Simulation summary

According to r2SCAN+rVV10, Ag on Zn's site in ZnTe [F-43m] has a closest silver–tellurium distance, charge state 0 of 2.70 Å, a displacement of Ag from the lattice site in charge state 0 of 0.02 Å, a closest silver–tellurium distance, charge state -1 of 2.70 Å and a displacement of Ag from the lattice site in charge state -1 of 0.03 Å.